Calculated properties

DFT (PBEsol) predicts that Cs4IrS2O2 (P-1, no. 2) (remark: doubtful: the cell and its end members may not have kept one structure) has an energy of mixing from Cs4IrO4 and Cs4IrS4 in the C2/m structure of -15.35 meV/atom.